triclinic GeSc5Se5 (space group No. 2), neutral Va(Se) (site 1 of 3), 33-atom cell, from the pure elements
functional: r²SCAN+rVV10
remark: doubtful: it includes the strain energy of another functional's geometry
defect formation energy: 4.55 eV

hexagonal Ge2Ru3Sc3Si (space group No. 189), neutral Va(Sc), 27-atom cell
functional: PBEsol
density of states within about 0.4 eV of the Fermi level: 0.460 states/eV per atom

triclinic Bi4CN35 (space group No. 1)
functional: HSE06+D3(BJ)
remark: doubtful
calculated widest gap near the Fermi level: 1.667 eV

trigonal S3Se2TeZn6 (space group No. 156), neutral Va(S) (site 2 of 3), 36-atom cell
functional: HSE06
calculated widest gap near the Fermi level: 0.786 eV
calculated gap between filled and empty levels: 0.786 eV

corundum-type V2O3 (space group R-3c), In substituting for V, 1 in 16
functional: HSE06
density of states within about 0.4 eV of the Fermi level: 0.003 states/eV per atom
net spin moment of the cell: 30 μB
largest spin moment on one atom: 1.694 μB

cubic GdHg (space group No. 221), (110) facet, 15.7 Å film
functional: PBEsol
net moment: 3.70 μB/atom

BaZnO2 (space group Cmcm)
functional: HSE06
calculated widest gap near the Fermi level: 3.872 eV
calculated gap between filled and empty levels: 3.872 eV

orthorhombic CsI3Yb (space group No. 62)
functional: PET-OMat-S+D3(BJ) (machine-learned potential)
energy of formation: -1.51 eV/atom

orthorhombic Bi4SbSc5 (space group No. 71), neutral Va(Bi) (site 1 of 2), 30-atom cell
functional: LDA
density of states within about 0.4 eV of the Fermi level: 0.347 states/eV per atom

monoclinic ordered Sn0.3125Ge0.6875 (space group No. 8), Bi(Sn) (site 1 of 5), 1 in 15
functional: r2SCAN
lattice constant a: 7.308 Å
lattice constant b: 4.227 Å
lattice constant c: 27.94 Å
mean distance from the doped site to its 4 nearest neighbours: 2.869 Å
change in volume per atom: 0.902 %

monoclinic Ag2Br4Pb (space group No. 12)
functional: SG4
remark: doubtful: it includes the strain energy of another functional's geometry
energy of formation: -0.57 eV/atom

Ba2Se3 (space group P-1), (001) surface, 13.0 Å film
functional: GAM
ionization energy: 4.37 eV

orthorhombic Al3InP2Sb2 (space group No. 35), neutral Al(In), 32-atom cell, from the pure elements
functional: r2SCAN
defect formation energy: -0.39 eV

LiAgC2 (space group P-6m2), (11-20) surface, 9.4 Å film
functional: LDA
remark: doubtful: it includes the strain energy of another functional's geometry
surface energy: 0.35 J/m2

rhombohedral LaNaSe2 (space group No. 166), (10-10) facet, 12.5 Å film
functional: MACE-MPA-0 (machine-learned potential)
surface energy: 0.80 J/m2

orthorhombic IrNi5Zn6 (space group No. 65), (010) facet, 6.1 Å film
functional: PBEsol
density of states within about 0.2 eV of the Fermi level: 0.559 states/eV per atom